First-principles data

Task: estimate the ωB97X-D3(BJ) result for the gas-phase oxidative addition Mo(CH2CHCHCH2)2 + CH3CH2I → Mo(CH2CHCHCH2)2(C2H5)I.
Answer: Mo Hirshfeld charge (first reactant) 0.45 e, r(C-I) for the reacting bond of reactant 2 2.13 Å, Mayer bond order of the second reactant's reacting carbon–iodine bond 1.03 and Hirshfeld charge q(C) at the reaction centre of the second reactant -0.08 e

Task: estimate the r²SCAN+rVV10 result for a gain peak (mostly the Si-H stretch of SiH bonded to three Si) in the infrared difference spectrum (after less before, reacting groups only, field normal to the surface, 20 cm-1 line width) of the step SiH3Cl(g) → SiH2Cl* + H* (at neighbouring atoms of two dimers in one row (bare Si and bare Ge)) on clean Si(001)-2×1 (2.4 nm² cell) (remark: not checked against measurements; the product may have lower forms).
Answer: IR intensity increase ΔI per cell, as one line of the same peak height 12 km/mol

Task: estimate the ωB97X-D3(BJ) result for the transition state of the gas-phase protolysis WO(CH3O)3Cl + CH3OH → WO(CH3O)4 + HCl (singlet path).
Answer: modulus of the imaginary frequency ω‡ 168 1/cm and sum of Hirshfeld atomic charges Σq over the fragment from reactant 1 -0.01 e

Task: estimate the optB88-vdW//rev-vdW-DF2 result for HN(CH₃)₂ on Al/Ru-terminated RuAl(110) (remark: the same calculation in rev-vdW-DF2 missed its lab check on binding energies).
Answer: Gibbs adsorption energy within the harmonic approximation at 200 °C and 10 Pa 0.00 eV, Gibbs adsorption energy within the harmonic approximation at 300 °C and 10 Pa 0.25 eV and Gibbs adsorption energy within the harmonic approximation at 400 °C and 10 Pa 0.50 eV

Q: What does optB88-vdW//rev-vdW-DF2 give for the reaction H₂* → 2 H* on Ru(10-15) precovered with 2.4 Me-amd per nm² (1.69 nm² cell, Me-amd: N,N'-dimethylacetamidinate) (remark: the same calculation in rev-vdW-DF2 missed its lab check on clean surfaces' barriers)?
A: The reverse reaction barrier with respect to separately adsorbed products is 1.13 eV.

Task: estimate the HSE06 on r²SCAN+rVV10 geometries result for Gd-doped tetragonal (P42/nmc) Hf₀.₂₅Zr₀.₇₅O₂ with Gd on 12.5% of cation sites and compensating vacancies on 3.12% of O sites (fully relaxed Zr₂₁Hf₇Gd₄O₆₂ supercell, one special quasi-random structure) (remark: not checked against measurements; the polar phase is strongly distorted; a more distorted form of the stress-free polar phase is lower; 4f levels left out).
Answer: HOMO energy relative to the polar Pca2_1 phase, anion-aligned -0.10 eV and conduction band edge relative to that of the polar Pca21 phase, with levels aligned at the anions 0.30 eV

Task: estimate the HSE06+D3(BJ)//r²SCAN+rVV10 result for a supported Re2 cluster on low-cristobalite SiO₂(101) covered with OSiMe3 at 2.4 groups/nm² and OH at 2.4 groups/nm² (adsorbed without reacting with the surface) (remark: the same calculation in r2SCAN+rVV10 missed its lab check; may include a change of the surface itself; an atom lies within the surface; rests on an intact structure that is metastable against reacting with the surface).
Answer: energy change on going from the flat-lying to the heaped or upright form -0.44 eV

Task: estimate the ωB97M-V//ωB97X-D3(BJ) result for the gas-phase protolysis Hf(NH2)3Cl + NH3 → Hf(NH2)4 + HCl (remark: this method missed its lab check on transition metals' reaction enthalpies).
Answer: Δ_rH(298 K) 108.4 kJ/mol, Gibbs free energy change for the reaction at 100 °C and 1 bar 106.7 kJ/mol, Gibbs free energy change for the reaction at 200 °C and 1 bar 106.0 kJ/mol, Gibbs free energy change for the reaction at 300 °C and 1 bar 104.9 kJ/mol and Gibbs free energy change for the reaction at 400 °C and 1 bar 103.7 kJ/mol

Task: estimate the r²SCAN molecular dynamics result for one impact of a neutral 25 eV Ar atom on bare monoclinic HfO2(-111) (incident at 30° from the normal, on a line that passes 0.55 Å from Hf 1.2 Å below the top and 1.68 Å from O 0.6 Å below the top, slab at 0 K) (remark: not checked against measurements; one trajectory, not a mean).
Answer: no. of slab bonds still broken at the end 0.00

Task: estimate the PBEsol result for CrSi2 [P6222] (C40 structure, in shear on (11-21) along [1-100], other stresses relaxed).
Answer: shear component of the Cauchy stress at an imposed shear strain of 1.4% 2.48 GPa, shear component of the Cauchy stress at an imposed shear strain of 3.5% 6.15 GPa, shear component of the Cauchy stress at an imposed shear strain of 7% 11.9 GPa, shear component of the Cauchy stress at an imposed shear strain of 10.5% 16.8 GPa, shear component of the Cauchy stress at an imposed shear strain of 14% 20.6 GPa and shear component of the Cauchy stress at an imposed shear strain of 17.5% 23.2 GPa

Task: estimate the harmonic transition-state theory on optB88-vdW//rev-vdW-DF2 result for the reaction cyclo[CCCHCHCHCH]* → cyclo[CCCCHCHCH]* + H* on Si-terminated tetragonal WSi2(112) precovered with 14.5 Si per nm² (supercell area of 1.24 nm²) (remark: the same calculation in rev-vdW-DF2 missed its lab check on clean surfaces' barriers; the surface itself rearranges; the layer rearranges into a lower form than its reference; the barrier may be far too high, as the path may not begin at the reactant's lowest pose; the search may have missed a lower arrangement of the layer).
Answer: log10(k_rev/s⁻¹) at 300 °C, per site at unit coverages -4.9

Task: estimate the LAK on r²SCAN geometries result for an O atom (bonded to 4 In at 2.14 to 2.37 Å) in In-Ga-O in the amorphous phase (In:Ga at. ratio 3:1) (no defects, quench #6) (remark: such values missed their lab check; a learned potential made the glass).
Answer: C_Q(¹⁷O) 2.02 MHz

Q: What does r2SCAN give for interstitial H in amorphous In-Sc oxide (In:Sc = 5:1) (charge -1, as a hydroxyl whose O is bonded to Sc at 2.13 Å, Sc at 2.15 Å, Sc at 2.57 Å, with the next O 1.61 Å from H) (remark: a learned potential made the glass; this method's wavenumbers just missed their lab check)?
A: The harmonic O-H stretching frequency is 2873 1/cm, the d_O-H is 1.007 Å and the net Bader charge of H is 0.61 e.

Task: estimate the TASK result for N_O with added H near the a-HfO₂/a-In₂O₃ interface (2.3 angstroms inside the In₂O₃ (amorphous) from interface 1) (remark: one site in one model; the glass itself may hold the carrier; the passivant doesn't stay bonded at the defect; includes a wider rearrangement of the stack; its depth differs with its charge; the same calculation in HSE06 missed its lab check).
Answer: ε(+6/0) − E_VBM, a-In₂O₃ 1.04 eV

Task: estimate the r²SCAN on r²SCAN+rVV10 geometries result for a surface Si atom (bonded to 4 Ni and Si, and to Pt of the adsorbate; 0.1 Å above the adsorbate-free surface's top heavy atom) beside reacted Pt(MeCp)Me3 (split into C2H6Pt (on Ni and Si), C6H7 (on Ni and Si) and CH3 (on Si)) on bare NiSi(010), in the setting Pnma, whose b is the shortest axis (coverage 0.89 per nm²) (remark: the thin slab distorts; the surface is metastable, as it has a lower form; other products may be lower).
Answer: ground-state q_Bader(Si) 0.54 e and Q_Bader of Si (final state, incl. core-hole charge) -0.35 e

Q: What does PBEsol ΔSCF on r²SCAN+rVV10 geometries give for a C atom (in CO; bonded to O, and to 3 Mo of the surface) of the adsorbed product of the step CCTBA → CO* + C11H10Co2O5* (CCTBA dissociates at its Co-C bond) on adsorbate-free Mo (110) facet (adsorbed at a surface density of 0.89 × 10¹⁴ per cm²) (remark: its lab check passed, but had no case like this; the product may have lower forms)?
A: The C 1s core-level binding energy (CLBE, Fermi-level reference, aligned to one measured peak) is 284.76 eV.

Task: estimate the r²SCAN on r²SCAN+rVV10 geometries result for the reaction Si-O + HF → Si-F + H-O of one molecule with one Si-O bond in amorphous Y2Si2O7 (at one 1.64 Å bond picked for a low transition state, with the attacked Si bonded to 4 O, and the leaving O to 1 Si and 2 Y at angles of 106° and 147° to the bond) (remark: the same calculation in r2SCAN+rVV10 missed its lab check on reaction energies; a learned potential made the glass; other bonds change too; the search is unsure in glasses with a metal; the molecule splits at another bond first).
Answer: reaction energy ΔE referenced to the isolated molecule and the bare glass, negative if favorable -0.36 eV

Q: What does DD-r²SCAN give for a native O interstitial in monoclinic zirconium oxide [P2₁/c] (spin magnetic moments of 1 and 0 μB in charge states +1 and 0, respectively) (remark: one charge is never the lowest (negative U); from an extrapolated curve; such values missed their lab check)?
A: The Franck–Condon shift d_FC in charge state +1, from the geometry of charge state 0 is 1.36 eV.

Task: estimate the DD-r²SCAN result for La on Hf's site next to Ti on Hf's site in HfSiO4 [I41/amd] (in its lowest form at each charge) (remark: the supercell may bias an open shell's anisotropy; not checked against measurements).
Answer: dΔE_f/dε for (001) in-plane biaxial strain (positive in tension), q = +1, ε_F = 0 at the VBM -162 meV/%, strain derivative of the defect formation energy for uniaxial stress along [100] (tensile strain positive), charge state +1, E_F at the VBM, minimum over defect orientations -82 meV/% and formation energy change per unit tensile strain under [100] uniaxial stress, highest value over orientations, q = +1, E_F at the valence band maximum -71 meV/%

Q: What does DD-RSH-CAM give for an interstitial Pd atom in BiSbTe₃ [P2/m] (ordered alloy)?
A: The shortest Pd–Te separation, defect charge 0 is 2.67 Å.

Q: What does PBEsol on HSE06 geometries give for an O vacancy (charge -2; 3.0 Å into the orthorhombic Hf0.5Zr0.5O2 from the interface; nearest its centre are Zr at 1.7 Å, Hf at 2.1 Å and Zr at 2.3 Å) in a stack of o-Hf₀.₅Zr₀.₅O₂(100)/a-SiO₂ heterostructure (remark: atoms' shifts narrowly missed their lab check; one small model of the interface; the alloy is an ordered stand-in)?
A: The initial-state O 1s binding energy shift due to the defect, for a single atom 3.4 Å from the defect centre is -0.42 eV, the initial-state O 1s binding energy shift due to the defect, for a single atom 3.5 Å from the defect centre is -0.30 eV, the initial-state O 1s binding energy shift due to the defect, for a single atom 3.6 Å from the defect centre is -0.23 eV, the initial-state Zr 3d binding energy shift due to the defect, for a single atom 3.6 Å from the defect centre is -0.38 eV and the initial-state Hf 4f binding energy shift due to the defect, for a single atom 3.7 Å from the defect centre is -0.44 eV.

Q: What does r2SCAN give for an O atom (bonded to 2 In and 1 Ga; 3.47 Å from the defect) at an O vacancy holding one H (charge +1; as H on metal; the missing O was bonded to 1 In, 1 Ga and 1 Zn; nearest metals Ga at 1.7 Å, In at 2.3 Å, Zn at 2.4 Å, In at 3.3 Å and Zn at 3.3 Å) in a-In–Ga–Zn–O with cation ratio In:Ga:Zn = 2:1:2 (remark: not checked against measurements; a learned potential made the glass; without the cell's charged background, about 0.2 eV higher per unit of positive charge; with the core hole its sign may differ)?
A: The O 1s binding energy shift without final-state effects, relative to the O average in the defect-free film is 0.57 eV and the initial-state oxygen 1s core-electron binding energy minus that of the same atom without the defect is 0.23 eV.

Task: estimate the r²SCAN-D4//ωB97X-D3(BJ) result for the homogeneous gas-phase silylation step AlCl₃ + Si₂Cl₆ → Al(SiCl₃)Cl₂ + SiCl₄ (remark: not checked against measurements).
Answer: Δ_rH(298 K) 57.7 kJ/mol

Task: estimate the HSE06 result for the Al–Y complex (Al_La–Y_La) in A-type lanthanum(III) oxide (charge +1, spin 1/2, about C1 symmetry, nucleus: O with 1 O at 2.47 Å, 1 Y at 2.47 Å and 4 La at 2.58 to 3.17 Å, with the most spin) (remark: a lower, rearranged state exists).
Answer: smallest-magnitude principal value of the ¹⁷O hyperfine tensor 71.0 MHz, intermediate-magnitude principal value of the ¹⁷O hyperfine tensor 71.7 MHz, oxygen-17 hyperfine interaction tensor eigenvalue farthest from zero -272 MHz and core spin-polarisation contribution to A_iso(¹⁷O) 99.1 MHz

Task: estimate the r²SCAN + Landauer transport result for Ta on the Sc site at the Σ5 (310)[001] symmetric tilt grain boundary of L1_2 Al₃Sc (GB solute coverage = 0.95 atoms nm⁻²) (remark: this method missed its lab check on pure metals' clean boundaries; may not be converged).
Answer: added area-specific resistance vs. the undoped boundary -0.010 fΩ m², specific resistance 1.79 fΩ m², average probability of electron reflection 50.8 % and specific Landauer conductance (per unit area) 0.2846 ×10¹⁵ S/m²

Task: estimate the HSE06 result for Ti on Al's site in wurtzite AlN [P63mc] (charge 0, spin 1/2, about Cs symmetry, nucleus: Ti with 4 N at 1.96 to 2.06 Å, part of the defect and with the most spin) (remark: transition-metal guests' couplings missed their lab check; the orbital term is left out, and may be large).
Answer: dipolar hyperfine constant T for ⁴⁷Ti (A∥ = a_iso + 2T) 16.1 MHz

Task: estimate the HSE06 ΔSCF on r²SCAN+rVV10 geometries result for a surface Ti atom (bonded to 5 O, and to N of the adsorbate; 1.6 Å below the adsorbate-free surface's top heavy atom) beside intact adsorbed HNMe2 on surface-hydroxylated anatase TiO₂(001) (4.7 OH_t/nm²) (adsorbed at a surface density of 0.78 × 10¹⁴ per cm²) (remark: the real surface's full reconstruction is left out; at best metastable, as a reacted form is lower; less sure for a transition metal in a compound).
Answer: binding energy offset of the titanium 2p3/2 photoemission peak from the substrate's own peak -0.23 eV

Q: What does ωB97M-V//ωB97X-D3(BJ) give for gas-phase electron-impact dissociative ionization of WCl₅·THF to neutral WCl₅ + THF⁺, with 2 electrons outgoing (thf: tetrahydrofuran) (remark: not checked against measurements)?
A: The thermochemical onset at 0 K is 10.32 eV.

Task: estimate the HSE06 result for Nb on the Pb site in macedonite (lead titanium oxide) (remark: a further charge may be stable).
Answer: highest thermodynamically stable charge state 3 e and lowest stable net charge 0.00 e

Task: estimate the HSE06 result for Ru on the Ga site in gallium(III) nitride (charge 0, spin 1/2, about Cs symmetry, nucleus: Ga with 4 N at 1.93 to 1.96 Å, 6.39 Å from the atom with the most spin, mean of 2 alike) (remark: the isotropic part lacks core polarization).
Answer: gallium-69 contact hyperfine constant 10.5 MHz and axial hyperfine coupling constant b of ⁶⁹Ga (with A∥ = a + 2b) 0.50 MHz

Q: What does HSE06 on r²SCAN geometries give for an O atom (bonded to 1 In and 2 Ga; 2.88 Å from the defect) at interstitial H (charge -1; as H on metal; nearest metals Zn at 1.7 Å, Zn at 1.7 Å, Ga at 2.6 Å, Ga at 3.1 Å and In at 3.3 Å) in a-In–Ga–Zn–O with cation ratio In:Ga:Zn = 1:4:1 (remark: such values missed their lab check; a learned potential made the glass; usually not the lowest form at this charge)?
A: The C_Q(¹⁷O) is 5.29 MHz.

Q: What does rev-vdW-DF2 give for H loss from cyclo[CH₂CH₂CHCHCH₂CHCHCH]* to the surface, giving cyclo[CCH₂CH₂CHCHCHCH₂CH]* + H*, on Ir(100)?
A: The C-H separation at the saddle point for the dissociating bond is 1.56 Å, the absolute value of the transition-state imaginary frequency, frozen slab is 818 1/cm, the net atomic Bader charges summed over the adsorbate in the transition state is -0.29 e and the ZPE correction to the forward barrier is -0.22 eV.